First-principles data

At the r2SCAN + SOC level, V4CrAl (space group C2/m) shows a MAE per unit volume of 0.15 MJ/m³ and an anisotropy energy E_ani of 0.016 meV per magnetic atom.
At the r2SCAN + SOC level, Fr2KMoCl6 (space group Fm-3m) shows a MAE per unit volume of 0.0002 MJ/m³ and an anisotropy energy E_ani of 0.0004 meV per magnetic atom.
At the r2SCAN + SOC level, SrCuOSe (space group P63mc) shows a MAE per unit volume of -0.090 MJ/m³ and an anisotropy energy E_ani of -0.044 meV per magnetic atom.
At the r2SCAN + SOC level, Zr5Fe4Zn (space group P4/mmm) shows a MAE per unit volume of 0.22 MJ/m³ and an anisotropy energy E_ani of 0.057 meV per magnetic atom.